HSE06 ΔSCF on r²SCAN+rVV10 geometries run on amorphous SiO2 surface with OH at an areal density of 4.1 nm⁻², Si atom (in Cl5Si2; bonded to 3 Cl and Si) of the adsorbed product of the step O-H* + Si2Cl6 → O-Si(SiCl3)Cl2* + HCl (SiCl3 = trichlorosilyl), adsorbed at an areal density of 0.69/nm² (remark: not checked against measurements; one small patch, and a learned potential made the glass; the surface is metastable, as it has a lower form; the product may have lower forms) finished: core-level Si 2p3/2 binding-energy shift (relative to Si bonded to 3 Cl and Si in gaseous Si2Cl6) = -0.52 eV
r²SCAN ΔSCF on r²SCAN+rVV10 geometries run on bare α-Al2O3(0001), Si atom (bonded to 2 H and 2 Cl) of intact adsorbed SiH2Cl2, coverage 0.73 per nm² (remark: not checked against measurements; at best metastable, as a reacted form is lower) finished: core-level Si 2p3/2 binding-energy shift (relative to Si bonded to 2 H and 2 Cl in gaseous SiH2Cl2) = -0.25 eV, initial-state part of the Si 2p3/2 shift (relative to Si bonded to 2 H and 2 Cl in gaseous SiH2Cl2) = 0.88 eV, final-state (screening) part of the Si 2p3/2 shift (relative to Si bonded to 2 H and 2 Cl in gaseous SiH2Cl2) = -1.13 eV